{"compound": "Ru(0001), with a full layer of H in fcc hollows", "system": "C atom (in C6H12; bonded to 3 H and C; one of 2 alike) of reacted 3-hexyne (turned into C6H11 (with H from the slab, on H and Ru)), coverage 0.99 per nm²", "method": "r²SCAN+rVV10", "remark": "other products may be lower", "r(C-H) [Å]": 1.09, "C-C bond distance [Å]": 1.52, "vertical offset Δz from the highest non-H atom of the pre-adsorption surface [Å]": 3.6}